DFT results

[transition-state theory on optB88-vdW//r²SCAN+rVV10 (no better than guessing on published processes)] Cu₂O(100) model of Cu native oxide with 5.6 bridging OH nm⁻² compared with amorphous SiO₂ with 4.1 OH nm⁻², initial uptake of HfCl4 after the inhibitor butanethiol (100 Pa; a full layer wherever it stays), partial pressure of the precursor: 10 Pa (remark: r2SCAN+rVV10 missed its lab check on sticking probabilities; first steps on ideal surfaces, not a film's selectivity; one patch of a glass that a learned potential made; the limits are for a further step that takes 1 s or no time; the slab has a lower form; this approach missed its lab check on selectivity; uptake on oxidised Cu may be too low): lower bound on log₁₀(r_Cu,ox/r_SiO₂) for oxidized Cu at 150 °C = -50.5, lower bound on log₁₀(r_Cu,ox/r_SiO₂) for oxidized Cu at 250 °C = -41.6, lower bound on log₁₀(r_Cu,ox/r_SiO₂) for oxidized Cu at 350 °C = -35.5, upper bound on log10(rox-Cu/r_SiO₂) at 150 °C = -48.4, upper bound on log10(rox-Cu/r_SiO₂) at 250 °C = -39.9, upper bound on log10(rox-Cu/r_SiO₂) at 350 °C = -34.1